* the gas-phase dissociative ionization e⁻ + TaMeCl → TaMe⁺ + Cl + 2 e⁻: CCSD(T)//ωB97X-D3(BJ) (remark: not checked against measurements; a ground state's spin is unsure) thermochemical onset at 0 K 11.71 eV
* gas-phase dissociative ionization e⁻ + SnH2(iPr) → SnH2 + iPr⁺ + 2 e⁻: B2GP-PLYP-D3(BJ)//ωB97X-D3(BJ) (remark: not checked against measurements) thermochemical onset at 0 K 8.73 eV
* LaF + F⁻ channel of DEA to gaseous LaF2: r²SCAN-D4//ωB97X-D3(BJ) (remark: not checked against measurements) thermochemical onset at 0 K 3.33 eV
* gas-phase dissociative ionization e⁻ + SbH2(iPr) → SbH2 + iPr⁺ + 2 e⁻: CCSD(T)//ωB97X-D3(BJ) (remark: not checked against measurements) thermochemical onset at 0 K 9.54 eV
* IrOI2 + O⁻ channel of DEA to gaseous IrO2I2: B2GP-PLYP-D3(BJ)//ωB97X-D3(BJ) (remark: not checked against measurements; spin-contaminated) thermochemical onset at 0 K 2.02 eV
* gas-phase dissociative ionization e⁻ + CF2=CFCH=CH2 → CH2CCFCF2⁺ + H + 2 e⁻, parent molecule: 1,1,2-trifluoro-1,3-butadiene: CCSD(T)//ωB97X-D3(BJ) thermochemical onset at 0 K 12.12 eV
* ionizing electron–IrCl3(OH) collision in the gas phase that yields the IrCl3 cation, a neutral OH fragment and 2 free electrons: PBE0-D3(BJ)//ωB97X-D3(BJ) (remark: not checked against measurements; a ground state's spin is unsure) thermochemical onset at 0 K 11.91 eV
* BO + I⁺ + 2e⁻ channel in the electron ionization of gas-phase BOI: PBE0-D3(BJ)//ωB97X-D3(BJ) (remark: not checked against measurements) thermochemical onset at 0 K 14.02 eV
* Si(OSiH3) + F⁻ channel of DEA to gaseous SiF(OSiH3): CCSD(T)//ωB97X-D3(BJ) (remark: not checked against measurements) thermochemical onset at 0 K 3.21 eV
* dissociative electron ionisation of isolated Ta(OH) (products: Ta, OH⁺, 2 e⁻): B2GP-PLYP-D3(BJ)//ωB97X-D3(BJ) (remark: not checked against measurements; includes a large, rough spin-orbit shift; spin-contaminated; an atom's spin-orbit lowering may be too small) thermochemical onset at 0 K 17.62 eV
* the gas-phase dissociative electron attachment e⁻ + NH2 → NH⁻ + H: PBE0-D3(BJ)//ωB97X-D3(BJ) (remark: not checked against measurements) thermochemical onset at 0 K 3.68 eV
* gas-phase ion-pair formation e⁻ + HfH(vinyl)3 → Hf(vinyl)3⁺ + H⁻ + e⁻: ωB97M-V//ωB97X-D3(BJ) (remark: not checked against measurements) thermochemical onset at 0 K 8.20 eV
* reaction Ga(SH)(g) + e⁻ → Ga⁺(g) + SH⁻(g) + e⁻: ωB97M-V//ωB97X-D3(BJ) (remark: not checked against measurements) thermochemical onset at 0 K 7.18 eV
* gas-phase dissociative electron attachment e⁻ + GaMeBr2 → GaMeBr⁻ + Br: ωB97M-V//ωB97X-D3(BJ) (remark: not checked against measurements) thermochemical onset at 0 K 1.69 eV
* gas-phase dissociative ionization e⁻ + ZnMe(nBu) → ZnMe + nBu⁺ (rearranged) + 2 e⁻: B2GP-PLYP-D3(BJ)//ωB97X-D3(BJ) (remark: not checked against measurements) thermochemical onset at 0 K 9.92 eV
* the gas-phase ion-pair formation e⁻ + GaH2(NMe3) → GaH(NMe3)⁺ + H⁻ + e⁻: r²SCAN-D4//ωB97X-D3(BJ) (remark: not checked against measurements) thermochemical onset at 0 K 8.02 eV